## orthorhombic W2Se3Te [Pmm2, no. 25], Bi atom occupying a Te lattice site (BiTe), sublattice concentration 1/4
optB88-vdW results
remark: doubtful: it includes the strain energy of another functional's geometry
substitution energy E_sub: 1.5 eV

## tetragonal Al2FeMn [I-4m2, no. 119], Zn atom occupying an Al lattice site (ZnAl) (site 2 of 2), sublattice concentration 1/18
DFT (r2SCAN) results
substitution energy E_sub: 0.5 eV